When HfO2 (phase not stated) is measured, the static permittivity is 25 (gate dielectric). PBE gives cotunnite HfO2 [Pnma] (at 3 GPa) an ε(0) of 27.

SevenNet-0 (machine-learned potential) gives LiMg2Cd3O8 [R3m] a second-order elastic constant C44 of 21.86 GPa, a ν_VRH of 0.363, a polycrystalline longitudinal sound velocity of 4.896 km/s, a polycrystalline transverse sound velocity of 2.270 km/s and a Debye characteristic temperature from elastic data of 322.5 K.